First-principles data

r2SCAN predicts that B_i in ZrC (Fm-3m, cubic) (p(B2H6) = p(H2) = 1 bar, assuming no compound formation) (remark: not checked against measurements) has a log10 of the solubility in B atoms per host atom (100 °C) of -27.9, a log10 of the solubility in B atoms per host atom (400 °C) of -13.0 and a log10 of the solubility in B atoms per host atom (800 °C) of -5.9. RPBE on rescaled r2SCAN geometries predicts that interstitial B in TiAlN2 (I41/amd) (under 1 bar each of B2H6 and H2, if no compound forms) (remark: not checked against measurements) has a log10 of the solubility in B atoms per host atom (100 °C) of -63.2, a log10 of the solubility in B atoms per host atom (400 °C) of -32.7 and a log10 of the solubility in B atoms per host atom (800 °C) of -18.6. PBEsol on rescaled r2SCAN geometries gives interstitial B in Au (Fm-3m) (under 1 bar each of B2H6 and H2, if no compound forms) (remark: the same calculation in r2SCAN missed its lab check on heats of solution) a log10 of the solubility in B atoms per host atom (100 °C) of -14.1 and a log10 of the solubility in B atoms per host atom (400 °C) of -5.5. PBEsol on rescaled r2SCAN geometries gives B_i in CoSi (P2_13, cubic) (p(B2H6) = p(H2) = 1 bar, assuming no compound formation) (remark: not checked against measurements) a log10 of the solubility in B atoms per host atom (100 °C) of -31.4, a log10 of the solubility in B atoms per host atom (400 °C) of -15.3 and a log10 of the solubility in B atoms per host atom (800 °C) of -7.8. PBEsol on rescaled r2SCAN geometries gives B_i in VSi2 (P6_222, hexagonal) (p(B2H6) = p(H2) = 1 bar, assuming no compound formation) (remark: not checked against measurements) a log10 of the solubility in B atoms per host atom (100 °C) of -11.8 and a log10 of the solubility in B atoms per host atom (400 °C) of -4.5.